Calculated properties

We ran GFN1-xTB (tight binding) on fcc titanium and found that its compression modulus is 152 GPa. In the lab, Ti (α (hcp), P63/mmc) shows a bulk modulus of 105.1 GPa.
When VTa₅C₆ (P-3m1) is calculated with PET-MAD-S 1.6 (machine-learned potential), the compression modulus is 250 GPa.
When AlGaIn₂S₆ (P-6m2) is calculated with MACE-MPA-0 (machine-learned potential), the compression modulus is 82 GPa.
We ran DFT-r2SCAN on rutile TiO2 (P42/mnm) and found that its compression modulus is 235 GPa. Experiment gives TiO2 (P42/mnm) a bulk modulus of 210 GPa (rutile).